trigonal Mg₅CaP₄ (space group No. 164) was studied in DD-r2SCANH, where its calculated electronic band gap equals 2.31 eV.
Within rVV10, triclinic Al₂CdZnCl₈ (space group No. 1) is found to have a calculated lowest direct bandgap of 3.130 eV.